First-principles data

t-phase HfO2 (P42/nmc) with 12.5% Cr (cation-site basis) and 3.12% compensating O vacancies (O-site basis) (zero stress, one Hf28Cr4O62 special quasirandom structure (SQS)) was studied in r2SCAN+rVV10 (remark: the tetragonal cell is distorted, and is tetragonal only on average), where its effective coordination number of Cr equals 5.1.